Simulation summary

Compound, Space group, Case, Functional, Remark, Result
AlN (aluminum nitride), -, "vacancy-mediated silicon diffusion on the aluminum sublattice, path: the lowest for long-range travel within one plane, charge -2", r²SCAN, a rival form or path lies close; not checked against measurements, migration volume (positive if pressure raises the barrier) -4.0 Å³; slope of the migration barrier with tensile biaxial strain in the (001) plane 92 meV/%; slope of the migration barrier with tensile strain under uniaxial stress along [100] (minimum over orientations) -17 meV/%; slope of the migration barrier with tensile strain under uniaxial stress along [100] (maximum over orientations) 133 meV/%
monoclinic hafnium oxide, "P2_1/c, No. 14", "Ag(i) diffusion, path: the lowest for long-range travel within one plane, charge +2", r²SCAN, a rival form or path lies close; not checked against measurements, migration volume (positive if pressure raises the barrier) 5.2 Å³
α-quartz silica, "P3_221, No. 154", "S(i) diffusion, path: the lowest for long-range travel along one line, charge -2", HSE, a rival form or path lies close; not checked against measurements, migration volume (positive if pressure raises the barrier) 7.4 Å³; slope of the migration barrier with tensile biaxial strain in the (001) plane -16 meV/%; slope of the migration barrier with tensile strain under uniaxial stress along [100] (minimum over orientations) -27 meV/%; slope of the migration barrier with tensile strain under uniaxial stress along [100] (maximum over orientations) 22 meV/%
zinc-blende GaAs, F-43m, "B migration by the interstitial mechanism, path: the lowest for long-range travel, charge +1", GGA-PBEsol, a rival form or path lies close; the same calculation in r2SCAN missed its lab check, migration volume (positive if pressure raises the barrier) 1.5 Å³; slope of the migration barrier with tensile biaxial strain in the (001) plane (minimum over orientations) -44 meV/%; slope of the migration barrier with tensile biaxial strain in the (001) plane (maximum over orientations) 67 meV/%; slope of the migration barrier with tensile strain under uniaxial stress along [110] (minimum over orientations) -60 meV/%; slope of the migration barrier with tensile strain under uniaxial stress along [110] (maximum over orientations) 46 meV/%
4H-SiC, P63mc, "Fe migration by the interstitial mechanism, path: the lowest for long-range travel within one plane, charge +2", HSE, a change of spin could lower the barrier; a rival form or path lies close; not checked against measurements, migration volume (positive if pressure raises the barrier) 9.8 Å³
wurtzite GaN, P63mc, "Hf migration by the vacancy mechanism, path: the lowest for long-range travel within one plane, on Ga's site, paired with a vacancy of Ga, charge -2", r²SCAN, a rival form or path lies close; not checked against measurements, migration volume (positive if pressure raises the barrier) 0.8 Å³; slope of the migration barrier with tensile biaxial strain in the (001) plane 94 meV/%; slope of the migration barrier with tensile strain under uniaxial stress along [100] (minimum over orientations) -27 meV/%; slope of the migration barrier with tensile strain under uniaxial stress along [100] (maximum over orientations) 149 meV/%
diamond (carbon), -, "Cl(i) diffusion, path: the lowest for long-range travel, charge +1", GGA-PBEsol, the same calculation in r2SCAN missed its lab check, migration volume (positive if pressure raises the barrier) -0.1 Å³; slope of the migration barrier with tensile biaxial strain in the (001) plane (minimum over orientations) -186 meV/%; slope of the migration barrier with tensile biaxial strain in the (001) plane (maximum over orientations) 342 meV/%; slope of the migration barrier with tensile strain under uniaxial stress along [110] (minimum over orientations) -118 meV/%; slope of the migration barrier with tensile strain under uniaxial stress along [110] (maximum over orientations) 258 meV/%
Si (silicon), -, "Br(i) diffusion, path: the lowest for long-range travel, charge +1", GGA-PBEsol, a change of spin could lower the barrier; a rival form or path lies close; the same calculation in r2SCAN missed its lab check, migration volume (positive if pressure raises the barrier) 2.7 Å³; slope of the migration barrier with tensile biaxial strain in the (001) plane (minimum over orientations) -67 meV/%; slope of the migration barrier with tensile biaxial strain in the (001) plane (maximum over orientations) 78 meV/%; slope of the migration barrier with tensile strain under uniaxial stress along [110] (minimum over orientations) -31 meV/%; slope of the migration barrier with tensile strain under uniaxial stress along [110] (maximum over orientations) 67 meV/%
MnP-type nickel monosilicide, "Pnma, No. 62", "vacancy-mediated palladium diffusion on the nickel sublattice, path: the lowest for long-range travel", RPBE, a rival form or path lies close; not checked against measurements, migration volume (positive if pressure raises the barrier) 5.2 Å³; slope of the migration barrier with tensile biaxial strain in the (001) plane -17 meV/%; slope of the migration barrier with tensile strain under uniaxial stress along [100] 23 meV/%
baddeleyite (zirconia), -, "C(i) diffusion, path: the lowest for long-range travel within one plane, charge -2", r²SCAN, energies and stresses disagree on it; not checked against measurements, migration volume (positive if pressure raises the barrier) -0.4 Å³
Nb (niobium), -, "C(i) diffusion, path: the lowest for long-range travel", r²SCAN, an unconfirmed saddle; the same calculation in PBEsol missed its lab check, migration volume (positive if pressure raises the barrier) 0.9 Å³; slope of the migration barrier with tensile biaxial strain in the (110) plane (minimum over orientations) -40 meV/%; slope of the migration barrier with tensile biaxial strain in the (110) plane (maximum over orientations) 66 meV/%; slope of the migration barrier with tensile strain under uniaxial stress along [100] (minimum over orientations) -40 meV/%; slope of the migration barrier with tensile strain under uniaxial stress along [100] (maximum over orientations) 72 meV/%
c-indium oxide, -, "As(i) diffusion, path: the lowest for long-range travel, charge +3", GGA-PBEsol, a rival form or path lies close; not checked against measurements, migration volume (positive if pressure raises the barrier) 4.5 Å³; slope of the migration barrier with tensile biaxial strain in the (001) plane (minimum over orientations) -61 meV/%; slope of the migration barrier with tensile biaxial strain in the (001) plane (maximum over orientations) -29 meV/%; slope of the migration barrier with tensile strain under uniaxial stress along [110] (minimum over orientations) -67 meV/%; slope of the migration barrier with tensile strain under uniaxial stress along [110] (maximum over orientations) 48 meV/%
ordered Hf0.5Zr0.5O2, "Pc, No. 7", "Au(i) diffusion, an ordered alloy, path: the lowest for long-range travel along one line, charge +3", HSE, depends on the cell's size; a rival form or path lies close; not checked against measurements, migration volume (positive if pressure raises the barrier) -2.1 Å³; slope of the migration barrier with tensile biaxial strain in the (001) plane 194 meV/%; slope of the migration barrier with tensile strain under uniaxial stress along [100] 69 meV/%
Cu, Fm-3m, "B migration by the interstitial mechanism, path: the lowest for long-range travel", GGA-PBEsol, this method missed its lab check, migration volume (positive if pressure raises the barrier) 1.6 Å³; slope of the migration barrier with tensile biaxial strain in the (111) plane (minimum over orientations) -128 meV/%; slope of the migration barrier with tensile biaxial strain in the (111) plane (maximum over orientations) 87 meV/%; slope of the migration barrier with tensile strain under uniaxial stress along [100] (minimum over orientations) -23 meV/%; slope of the migration barrier with tensile strain under uniaxial stress along [100] (maximum over orientations) 38 meV/%
hexagonal La2O3, P-3m1, "C migration by the interstitial mechanism, path: the lowest for long-range travel within one plane, charge -2", GGA-PBEsol, a rival form or path lies close; not checked against measurements, migration volume (positive if pressure raises the barrier) 4.4 Å³; slope of the migration barrier with tensile biaxial strain in the (001) plane 135 meV/%; slope of the migration barrier with tensile strain under uniaxial stress along [100] (minimum over orientations) -46 meV/%; slope of the migration barrier with tensile strain under uniaxial stress along [100] (maximum over orientations) 63 meV/%
β-gallium oxide, -, "S(i) diffusion, path: the lowest for long-range travel along one line, charge +2", r²SCAN, a rival form or path lies close; not checked against measurements, migration volume (positive if pressure raises the barrier) -4.1 Å³; slope of the migration barrier with tensile biaxial strain in the (001) plane 159 meV/%; slope of the migration barrier with tensile strain under uniaxial stress along [100] 63 meV/%
Ge (germanium), -, "Li(i) diffusion, path: the lowest for long-range travel, charge +1", HSE, the same calculation in r2SCAN missed its lab check, migration volume (positive if pressure raises the barrier) 3.0 Å³; slope of the migration barrier with tensile biaxial strain in the (001) plane -17 meV/%; slope of the migration barrier with tensile strain under uniaxial stress along [110] (minimum over orientations) -17 meV/%; slope of the migration barrier with tensile strain under uniaxial stress along [110] (maximum over orientations) 0 meV/%
α-titanium, -, "O(i) diffusion, path: the lowest for long-range travel", RPBE, the same calculation in PBEsol missed its lab check, migration volume (positive if pressure raises the barrier) 6.0 Å³; slope of the migration barrier with tensile biaxial strain in the (001) plane -58 meV/%; slope of the migration barrier with tensile strain under uniaxial stress along [100] (minimum over orientations) -27 meV/%; slope of the migration barrier with tensile strain under uniaxial stress along [100] (maximum over orientations) -13 meV/%
CuAu-type In0.5Ga0.5As, -, "La(i) diffusion, an ordered alloy, path: the lowest for long-range travel within one plane, charge +3", GGA-PBEsol, a rival form or path lies close; not checked against measurements, migration volume (positive if pressure raises the barrier) 0.8 Å³; slope of the migration barrier with tensile biaxial strain in the (001) plane 8 meV/%; slope of the migration barrier with tensile strain under uniaxial stress along [100] of the tetragonal cell (minimum over orientations) -28 meV/%; slope of the migration barrier with tensile strain under uniaxial stress along [100] of the tetragonal cell (maximum over orientations) 35 meV/%
Al, Fm-3m, "In migration by the vacancy mechanism, path: the lowest for long-range travel, on Al's site, paired with a vacancy of Al", GGA-PBEsol, this method missed its lab check, migration volume (positive if pressure raises the barrier) 3.7 Å³; slope of the migration barrier with tensile biaxial strain in the (111) plane (minimum over orientations) -27 meV/%; slope of the migration barrier with tensile biaxial strain in the (111) plane (maximum over orientations) -16 meV/%; slope of the migration barrier with tensile strain under uniaxial stress along [100] (minimum over orientations) -46 meV/%; slope of the migration barrier with tensile strain under uniaxial stress along [100] (maximum over orientations) 22 meV/%
alpha-Al2O3, R-3c, "Zr migration by the interstitial mechanism, path: the lowest for long-range travel along one line, charge +2", GGA-PBEsol, a rival form or path lies close; not checked against measurements, migration volume (positive if pressure raises the barrier) 1.7 Å³; slope of the migration barrier with tensile biaxial strain in the (001) plane -55 meV/%; slope of the migration barrier with tensile strain under uniaxial stress along [100] (minimum over orientations) -66 meV/%; slope of the migration barrier with tensile strain under uniaxial stress along [100] (maximum over orientations) 9 meV/%
W, Im-3m, "B migration by the interstitial mechanism, path: the lowest for long-range travel", RPBE, the same calculation in PBEsol missed its lab check, migration volume (positive if pressure raises the barrier) 1.0 Å³; slope of the migration barrier with tensile biaxial strain in the (110) plane (minimum over orientations) -82 meV/%; slope of the migration barrier with tensile biaxial strain in the (110) plane (maximum over orientations) 96 meV/%; slope of the migration barrier with tensile strain under uniaxial stress along [100] (minimum over orientations) -92 meV/%; slope of the migration barrier with tensile strain under uniaxial stress along [100] (maximum over orientations) 157 meV/%
InGaZnO4 (IGZO), "P2/m, No. 10", "Be(i) diffusion, with its cations ordered, path: the lowest for long-range travel along one line, charge +2", HSE, a rival form or path lies close; not checked against measurements, migration volume (positive if pressure raises the barrier) 2.7 Å³; slope of the migration barrier with tensile biaxial strain in the (001) plane -138 meV/%; slope of the migration barrier with tensile strain under uniaxial stress along [100] -47 meV/%
Ir (iridium), -, "vacancy-mediated silicon diffusion on the iridium sublattice, path: the lowest for long-range travel", GGA-PBEsol, this method missed its lab check, migration volume (positive if pressure raises the barrier) 2.6 Å³; slope of the migration barrier with tensile biaxial strain in the (111) plane (minimum over orientations) -156 meV/%; slope of the migration barrier with tensile biaxial strain in the (111) plane (maximum over orientations) -5 meV/%; slope of the migration barrier with tensile strain under uniaxial stress along [100] (minimum over orientations) -110 meV/%; slope of the migration barrier with tensile strain under uniaxial stress along [100] (maximum over orientations) 13 meV/%